{"formula": "monoclinic HfO2", "sg": "P2_1/c", "case": "carbon incorporated on the oxygen sublattice next to yttrium incorporated on the hafnium sublattice, most stable geometry for each charge state", "xc": "DFT-r2SCAN", "remark": "the supercell may bias an open shell's anisotropy; not checked against measurements", "biaxial strain coefficient of the formation energy, (001) plane, tensile strain positive, charge state q = 0 [meV/%]": -251, "dE_f/dε (uniaxial stress ∥ [100], tensile ε > 0, q = 0) [meV/%]": -117}